Calculations on C15 ZrV2 [Fd-3m] with DFT (PBEsol) yield a D(E) averaged from about 0.4 eV below to about 0.4 eV above EF of 1.805 states/eV per atom.
Calculations on trigonal Ag-Cu-Sn-Au compound Ag2Cu4SnAu [P3m1] ((1,1) superlattice) with DFT (PBEsol) yield a formation energy per atom of 0.17 eV atom⁻¹.
With DFT-LDA, we obtain for tetragonal Hf-Pd-Zn compound Hf2PdZn [P4/mmm] a D(E) averaged from about 0.4 eV below to about 0.4 eV above EF of 0.770 states/eV per atom.
With PBE+D4, we obtain for an ultrathin sheet of GaS (gallium sulfide) (parallel-stacked bilayer, S on top of S) an ionization potential of 6.07 eV.
With HSE06@PBE, we obtain for an ultrathin sheet of WSeTe (bilayer, 180° twist, Te on top of Se) (remark: doubtful) an electron affinity (EA) of 4.12 eV.
Calculations on trigonal Hg2SeS [P3m1] with MACE-MPA-0 (machine-learned potential) yield a formation energy per atom of -0.17 eV atom⁻¹.
Calculations on CaF2-type NiSi2 with DFT (r2SCAN) yield a D(E) averaged from about 0.4 eV below to about 0.4 eV above EF of 0.264 states/eV per atom.
With AM05, we obtain for hexagonal VNbN2 (vanadium niobium nitride) [P-6m2] a D(E) averaged from about 0.4 eV below to about 0.4 eV above EF of 0.174 states/eV per atom.
With PBE+D3(BJ), we obtain for trigonal GeSSe [P3m1] a formation energy per atom of -0.24 eV atom⁻¹.
With rSCAN, we obtain for an ultrathin sheet of C (parallel-stacked bilayer, C on top of C) (remark: doubtful) a work function φ of 4.40 eV.
Calculations on NbMoNi6 [P21/m] (2 + 2 superlattice) with PET-OMat-S (machine-learned potential) yield an arithmetic mean of the Voigt and Reuss shear moduli of 88.33 GPa, an isotropic Young's modulus in the Voigt–Reuss–Hill (VRH) scheme of 233.6 GPa, a VRH Poisson's ratio of 0.322, a speed of sound (longitudinal, polycrystalline) of 6.017 km/s, a S-wave velocity of the polycrystalline material of 3.082 km/s and an elastic Debye temperature θD of 448.0 K.
With DFT (PBE), we obtain for rhombohedral Bi2ScAlO6 (bismuth scandium aluminum oxide) [R3] ((1,1) superlattice) an electron effective mass m* of 0.57 m_e.
With PBE+rVV10L, we obtain for an ultrathin sheet of HfSeTe a D(E) averaged from about 0.2 eV below to about 0.2 eV above EF of 0.226 states/eV per atom.
With PET-OMAD-S (machine-learned potential), we obtain for Mg3Sb2P4 [P-43m] a formation energy per atom of -0.09 eV atom⁻¹.
With r2SCAN+D3(BJ), we obtain for a sheet of TaS2 (two layers, parallel, S over Ta) a work function φ of 5.13 eV.
With DFT (PBEsol), we obtain for monoclinic InGaAlAs3 (indium gallium aluminum arsenide) [Pc] ((2,2) superlattice) a V/N of 24.6 Å3/atom.
Calculations on tetragonal Al2AsBi [P-4m2] with MACE-MPA-0 (machine-learned potential) yield an arithmetic mean of the Voigt and Reuss shear moduli of 20.43 GPa, an isotropic Young's modulus in the Voigt–Reuss–Hill (VRH) scheme of 54.08 GPa, a C11 of 76.13 GPa, a C12 of 28.73 GPa, a C13 of 43.47 GPa and a C33 of 80.36 GPa.
With DFT-LDA, we obtain for trigonal Hf2S2TeSe [P3m1] ((1,1) superlattice) a D(E) averaged from about 0.4 eV below to about 0.4 eV above EF of 0.172 states/eV per atom.
With WC, we obtain for monoclinic CdMg3Se2S2 [Pm] ((2,2) superlattice) a formation energy per atom of -1.17 eV atom⁻¹.
With rSCAN, we obtain for hexagonal TaNbN2 (tantalum niobium nitride) [P-6m2] a formation energy per atom of -1.39 eV atom⁻¹.
With DFT (PBE), we obtain for monoclinic Al2Ga2PAs2Sb [Cm] ((2,2) superlattice) an arithmetic mean of the Voigt and Reuss shear moduli of 38.03 GPa, an isotropic Young's modulus in the Voigt–Reuss–Hill (VRH) scheme of 94.55 GPa, a VRH Poisson's ratio of 0.243, a theoretical Vickers hardness (Hv, empirical model) of 5.742 GPa, a speed of sound (longitudinal, polycrystalline) of 5.161 km/s and a S-wave velocity of the polycrystalline material of 3.007 km/s.
With DFT (PBEsol), we obtain for orthorhombic InGaAsBi [Pmm2] a mass per unit volume of 6.533 g cm⁻³, a mean nearest-neighbor separation of 2.614 Å, a lattice parameter a of 4.339 Å, a cell parameter along the b axis of 4.391 Å, a cell length c of 6.251 Å and an average distance between Ga and its 4 nearest neighbours of 2.626 Å.
As measured, CdAl2S4 (I-4) has a band gap of 4.2 eV (tetragonal, approximate). With HSE06@PBE, we obtain for defect chalcopyrite CdAl2S4 [I-4] a computed band-gap energy of 3.74 eV.
As measured, Cu (Fm-3m) has a plasma energy of 9.3 eV (bulk, Drude parameter). With vdW-DF-cx, we obtain for Cu a D(E) averaged from about 0.4 eV below to about 0.4 eV above EF of 0.288 states/eV per atom, a free-carrier plasma energy averaged over all directions of 9.216 eV and a ρ × λ (directional average) of 6.561 10⁻¹⁶ Ω m².